{"formula": "BaSr2Mg", "sg": "C2/m", "case": "neutral C interstitial, 32-atom cell, from the pure elements", "xc": "r2SCAN+SOC", "remark": "doubtful: it includes the strain energy of another functional's geometry", "formation energy E_f [eV]": 1.26}